DFT results

| compound | symmetry | case | functional | remark | result |
|---|---|---|---|---|---|
| LiBaP | P63/mmc | (11-20) surface, 9.0 Å film | r2SCAN meta-GGA | - | surface energy per unit area 0.8 J/m2 |
| Ga2Al2AsSb3 | C2 | - | GW (G₀W₀@r2SCAN) | - | calculated largest energy gap near the Fermi level 1.368 eV; calculated occupied-unoccupied gap 1.368 eV |
| RaSrBr₄ | #166 | neutral Sr self-interstitial (Srᵢ), pure-element reservoirs, 24-atom supercell | DFT (PBEsol) | - | formation energy E_f 1.6 eV |
| Ge₆Si₉Sb | #12 | widely separated impurity pair | HSE06 hybrid DFT | doubtful: it includes the strain energy of another functional's geometry | E_int of the pair (< 0 for attraction) 0.075 eV |
| BaPdZnAl | #160 | - | r2SCAN meta-GGA | - | cell length a 4.387 Å; lattice parameter c 17.91 Å |
| Pd₇Cu | #225 | - | optB86b-vdW | - | average DOS within approximately ±0.4 eV of the Fermi level 1.371 states/eV per atom |
| Ru₂CoAl₃ | #123 | - | HISS | - | calculated E_gap 0.0 eV |
| Rh2Al5 | P63/mmc | Pt substituting for Rh (9-fold site), 1 in 8 | r2SCAN meta-GGA | - | average DOS within approximately ±0.4 eV of the Fermi level 0.211 states/eV per atom |
| TiNbCo₅Al | #123 | - | DFT (PBEsol) | - | average DOS within approximately ±0.4 eV of the Fermi level 0.618 states/eV per atom; spin polarization near the Fermi level -20.19 %; largest local spin magnetic moment μ_spin 0.493 μB |
| Mg₂Cd₃STe₄ | #44 | (100) facet, slab thickness = 6.7 Å | r2SCAN meta-GGA | - | conduction band minimum below the vacuum level 3.4 eV |
| Pb₄CdSe₂Te₃ | #8 | substitutional P on the Se site (P_Se) (next to 3 Cd and 3 Pb), substituted fraction x = 1/6 | DFT-LDA | doubtful: it includes the strain energy of another functional's geometry | substitution energy E_sub 1.6 eV |
| Cr₃N₂ | #167 | neutral Cr vacancy (V_Cr), cell size N_atoms = 40 | DFT (PBEsol) | doubtful | mean outward displacement of first-shell atoms from the defect site 0.032 Å; maximum displacement of a host atom from its unrelaxed position 0.071 Å |